HSE03 gives triclinic aluminum tantalum oxide AlTaO4 (space group P1) (Cm site ordering, fraction of unlike pairs = 62%) (remark: doubtful: it includes the strain energy of another functional's geometry) an energy per atom referenced to the Cmc21 atomic arrangement of -83.42 meV per atom.